DFT results

| crystal | symmetry | system | method | remark | hole mass (harmonic mean over directions) [m_e] | experiment |
|---|---|---|---|---|---|---|
| beta-SeSn | - | +2% uniaxial strain along [001], other dimensions held | DFT (LDA) | doubtful: the gap is so narrow that the bands may be inverted | 0.077 | unstrained SeSn (orthorhombic, Pnma): hole mass 0.15 m_e (density-of-states) |
| C₁₀H₁₀F₆ClN₂P | C2/m | +1.5% shear strain between [100] and [010] | r2SCAN+D3(BJ) | doubtful | 6.557 | - |